With PBEsol on HSE06 geometries, we obtain for C on Si's site next to Zn on Si's site in diamond cubic Si (space group Fd-3m) (charge 0, spin 1, about C3v symmetry, nucleus: Si with 4 Si at 2.35 to 2.37 Å, 2.35 Å from the atom with the most spin, mean of 3 alike) (remark: the isotropic part lacks core polarization) an isotropic HFCC of ²⁹Si of 2.05 MHz and an anisotropic HF interaction constant b for ²⁹Si (defined by A∥ = a + 2b) of -0.60 MHz.